DFT results

Task: estimate the rev-vdW-DF2 result for HfCl4 on an otherwise clean Mo(110) surface (molecular adsorption, coverage 0.89 nm⁻²) (remark: the same calculation in r2SCAN+rVV10 missed its lab check).
Answer: E_ads (negative for stable adsorption) -2.89 eV

Q: What does ωB97M-V//r2SCAN+rVV10 give for AlMe3 adsorbed on amorphous SiO2 with 4.1 F per nm² (molecular adsorption, coverage 0.69 nm⁻²) (remark: not checked against measurements; one small patch, and a learned potential made the glass; counts from the monomer, though the vapour can be largely dimers; the surface is metastable, as it has a lower form; at best metastable, as a reacted form is lower in r2SCAN+rVV10)?
A: The E_ads (negative for stable adsorption) is -0.61 eV.

Task: estimate the rev-vdW-DF2 with HSE06 band edges result for a phosphorus dopant on an arsenic site in α-arsenic triselenide (Wyckoff site 4e with 3 Se neighbors at an average distance of 2.42 Å, chemical potentials set to those of the pure elements) (remark: not checked against measurements).
Answer: formation energy (E_F = E_g/2) 0.21 eV and most stable charge state with the Fermi level at midgap 0.00 e

Task: estimate the optB88-vdW//rev-vdW-DF2 result for cyclo[CH(CH2CH3)CH2CH2CH2CH2] on Si-terminated IrSi(011) (axes b < a < c) (remark: the same calculation in rev-vdW-DF2 missed its lab check).
Answer: adsorption energy (negative values indicate binding) -0.80 eV and E_form using CH4 gas and H2 gas as references 3.85 eV

Q: What does HSE06 on r2SCAN+rVV10 geometries give for anatase-type TiO2 doped with 1 Ti-site Be and 2 O-site F per 16 formula units (lowest-energy configuration found, zero stress) (remark: the same calculation in r2SCAN+rVV10 missed its lab check; the rutile cell is partly reconstructed; the rutile cell can't hold a distortion that may lower it; these methods wrongly put other TiO2 phases below rutile)?
A: The E_rel (rutile reference) is -55.5 meV per formula unit.

Q: What does r²SCAN give for an O atom (bonded to 3 In and 1 Zn; 3.93 Å from the defect) at an O vacancy (charge +2; the missing O was bonded to 4 In; nearest metals In at 2.2 Å, In at 2.5 Å, In at 2.6 Å, In at 2.6 Å and In at 3.7 Å) in amorphous multicomponent oxide with In, Ga and Zn cations in a mole ratio of 10:1:1 (remark: such values missed their lab check; a learned potential made the glass)?
A: The C_Q(¹⁷O) is 3.54 MHz and the asymmetry parameter η of the electric field gradient tensor is 0.29.

Task: estimate the GGA-PBEsol result for anatase-type TiO2 doped with 1 Ti-site Mg and 2 O-site F per 8 formula units (space group Cm, lowest-energy configuration sampled, fully relaxed at zero pressure) (remark: not checked against measurements).
Answer: frequency of the lowest optical mode at Γ in the 24-atom cell without LO-TO splitting 60 1/cm and highest optic-mode wavenumber at the Brillouin-zone centre (cell of 24 atoms, LO–TO splitting omitted) 864 1/cm

Q: What does r2SCAN+rVV10 give for non-ferroelectric orthorhombic HfO2 with Pbcn symmetry (in-plane cell vectors of the polar phase's (101) plane scaled by +2% biaxial strain, own orientation of lowest energy)?
A: The V per cation is 35.67 Å^3 and the mean in-plane stress (tensile positive) is -4.6 GPa.

Task: estimate the HSE result for an iron interstitial in cubic carbon (Fd-3m, #227) (net charge -2 e) (remark: from a small supercell, whose images affect the defect strongly).
Answer: smallest eigenvalue of the on-site force-constant matrix of Fe 40.8 eV/Å², Fe self-force constant in the principal direction of intermediate stiffness 59.2 eV/Å² and on-site IFC of Fe (stiffest axis) 85.1 eV/Å²

Q: What does ωB97M-V//ωB97X-D3(BJ) give for the gas-phase dissociation SiF2(NEt2)⁻ → SiF2 + NEt2⁻ (remark: not checked against measurements)?
A: The ΔE of dissociation at 0 K is 3.06 eV.

Q: What does ωB97X-D3(BJ) give for gaseous AlHF⁺ (singlet, cation of: fluorohydridoaluminium)?
A: The harmonic wave number ν̃ of vibration 1 of 4 in order of increasing energy is 402 1/cm, the harmonic wave number ν̃ of vibration 2 of 4 in order of increasing energy is 403 1/cm, the harmonic wave number ν̃ of vibration 3 of 4 in order of increasing energy is 964 1/cm and the harmonic wave number ν̃ of vibration 4 of 4 in order of increasing energy is 2121 1/cm.

Q: What does optB88-vdW//r2SCAN+rVV10 give for the reaction O-H* + Hf(NMe2)4 → O-Hf(NMe2)3* + HNMe2 (Hf(NMe2)4 = tetrakis(dimethylamido)hafnium) at a full inhibitor layer of pyridine (bound by pyridine + H* → C5H6N*; 1.4 per nm²), less one molecule per cell, on OH-terminated amorphous TiO2 (4.1 OH nm⁻²) (slab cell with a surface area of 1.46 nm²) (remark: not checked against measurements; from a constrained structure, not a true saddle; one patch of a glass that a learned potential made)?
A: The ΔE_TS (vs. separated reactants) is -2.24 eV, the activation barrier relative to the adsorbed state is 0.02 eV and the ΔE‡ shift of the TS level by the inhibitor (inhibited − uninhibited, best site on each) is -0.07 eV.

Q: What does transition-state theory on rev-vdW-DF2//r2SCAN+rVV10 give for the reaction Hhfac → hfac* + H* (by O-H scission, with the H going to the surface's N; Hhfac = hexafluoroacetylacetone (enol)) on bare TiN(100) (1.16 nm² cell, gas at 10 Pa) (remark: this method missed its lab check on sticking probabilities)?
A: The Arrhenius activation energy referenced to the adsorbed state at 250 °C is 0.61 eV, the log10 of the surface reaction rate constant relative to the adsorbed state, k in s⁻¹, T = 250 °C is 6.0, the log10 k_r (reverse reaction, k_r in s⁻¹) at 250 °C is 11.0 and the log10(r_fwd / s⁻¹) per site at 250 °C, reverse reaction neglected is 4.2.

Task: estimate the ωB97M-V/C-PCM//B3LYP-D4 result for GeH2(OH)–SGeH3 + H3O⁺(aq) (Ge–S acid hydrolysis, GeS2 cluster model) (extra explicit H2O: 3, etchant: 1 mol/L, pathway: direct, no adduct) (remark: this method missed its lab check; probably too high, as the hydronium must stay beside the bond).
Answer: Gibbs free energy barrier at 25 °C (largest rise from the reactants or any preceding minimum) 103.0 kJ/mol and common logarithm of the transition-state theory (TST) rate per bond per second in 1 molar etchant at 25 °C -5.3

Task: estimate the PBEsol on r2SCAN geometries result for one extra Al atom in a BPSG network with three B and two P to every 14 Si (charge state +2, E_F at midgap, averaged over the lowest-energy site of each cell) (remark: not checked against measurements; the glass is a bond-switching model; an electronic state is unsure; charge or spin leaves the guest in some cells).
Answer: formation energy with μ_Al = E(bulk Al) 1.29 eV and incorporation energy relative to an isolated Al atom -2.52 eV

Q: What does transition-state theory on rev-vdW-DF2//r2SCAN+rVV10 give for the reaction O-H* + Mo(PhEt)2 → O-Mo(PhEt)(PhEt·H)* (Mo(PhEt)2 = bis(ethylbenzene)molybdenum) at a full inhibitor layer of (dimethylamino)trimethylsilane (bound by SiMe3(NMe2) + H* → SiC3H9* + C2H7N; 2.7 per nm²), less one molecule per cell, on OH-terminated amorphous Al2O3 (7.2 OH nm⁻²) (surface cell area 1.11 nm², p = 10 Pa) (remark: not checked against measurements; crowded by its periodic images; one patch of a glass that a learned potential made; the slab has a lower form; with estimated vibrations)?
A: The Arrhenius activation energy referenced to the adsorbed state at 250 °C is 1.62 eV, the log10 of the surface reaction rate constant relative to the adsorbed state, k in s⁻¹, T = 250 °C is -3.3 and the log10(r_fwd / s⁻¹) per site at 250 °C, reverse reaction neglected is -10.8.